First-principles data

When AgLi2Na2Cl3Br2 [Imm2] is calculated with r2SCAN (remark: doubtful: it includes the strain energy of another functional's geometry), the energy of mixing from Na4AgCl3Br2 and Li4AgCl3Br2 in the Immm structure is 12.35 meV/atom. When AgLi3NaCl3Br2 [Imm2] is calculated with PBE0 (remark: doubtful: it includes the strain energy of another functional's geometry), the energy of mixing from Na4AgCl3Br2 and Li4AgCl3Br2 in the Immm structure is 14.18 meV/atom.